Calculated properties

DFT (r2SCAN) run on orthorhombic NiCu₃ (space group Imm2, #44) finished: plasma frequency = 6.19 eV, rms Fermi velocity = 5.81 ×10⁵ m/s, resistivity times mean free path = 7.64 ×10⁻¹⁶ Ω m², lowest plasma frequency = 6.00 eV, highest plasma frequency = 6.38 eV, resistivity times mean free path along best axis = 6.39 ×10⁻¹⁶ Ω m²
DFT (r2SCAN) run on tetragonal Fe₂VAl (space group P4/mmm, #123) finished: mean Bader basin volume (Fe) = 15.6 Å³, mean Bader basin volume (V) = 9.0 Å³, mean Bader basin volume (Al) = 5.5 Å³
DFT (r2SCAN) run on tetragonal ScRhPt₆ (space group P4/mmm, #123) finished: magnetisation = 0.22 T, spin polarisation at Fermi level = -29 %
hybrid DFT (HSE06) run on monoclinic Rb₂Mo(O₂)₄ (space group P2₁/c, #14) finished: calculated band gap = 3.26 eV
DFT (r2SCAN) run on monoclinic La₃Mg (space group C2/m, #12) finished: electrons per atom (filled shells, La 5d) = 2.5, band centre from the Fermi level (filled shells, La 5d) = -0.91 eV, electrons per atom (filled shells, La 4f) = 0.1, band centre from the Fermi level (filled shells, La 4f) = -0.56 eV
DFT (r2SCAN) run on cubic HfPtCuZn (space group F-43m, #216) finished: nearest neighbours (Hf–Cu) = 2.72 Å, nearest neighbours (Hf–Pt) = 2.72 Å, nearest neighbours (Pt–Zn) = 2.72 Å
r2SCAN+rVV10 run on rhombohedral K₄NiAs₂ (space group R-3m, #166) finished: nearest neighbours (Ni–As) = 2.21 Å, nearest neighbours (K–As) = 3.36 Å, nearest neighbours (K–Ni) = 3.39 Å
r2SCAN+rVV10 run on monoclinic C₉H₁₄O₂ (space group P2₁, #4) finished: gap slope with pressure = -22.7 meV/GPa, calculated gap slope with log volume = 0.25 eV, calculated least direct gap slope with log volume = 0.19 eV, hydrostatic bulk modulus = 10.9 GPa